DFT results

[PBEsol] nickel(II) aluminate (NiAl₂O₄) (space group Fd3̄m), +1.5% uniaxial strain along [110]: magnetic moment per atom = 0.29 μ_B/atom
[PBE] Li₄Fe₃CoO₈ (space group R3̄m): magnetic moment per atom = 0.84 μ_B/atom
[PBE] TiAlCo₄ (space group F4̄3m): magnetic moment per atom = 0.50 μ_B/atom
[rev-vdW-DF2] MnSb2F12 (space group P-1): magnetic moment per atom = 0.33 μ_B/atom
[PBEsol] NiPd (space group P6̄m2): magnetic moment per atom = 0.51 μ_B/atom
[PBE+U] Eu₃Rh₉Pb₃Ge₂ (space group P6̄2m): magnetic moment per atom = 1.22 μ_B/atom
[RPBE] MoCo₂ (space group Fd3̄m): magnetic moment per atom = 0.44 μ_B/atom
[LDA+U] Nd₂MnO₄ (space group I4/mmm) (remark: doubtful: the cells may be in different spin or electronic states, so their differences needn't come from the stated change): magnetic moment per atom = 1.36 μ_B/atom
[PBE] Fe₂Co₃Ni₃ (space group P4̄m2), -3% biaxial strain in the (001) plane, other dimensions held: magnetic moment per atom = 1.48 μ_B/atom
[RPBE] cobalt monoselenide (CoSe) (space group Cmcm), +2% biaxial strain in the (001) plane: magnetic moment per atom = 0.00 μ_B/atom
[PBE] MnFeGe4 (space group I422), -1% biaxial strain in the (100) plane: magnetic moment per atom = 0.44 μ_B/atom
[PBE] ScTaFe4 (space group P63mc): magnetic moment per atom = 0.98 μ_B/atom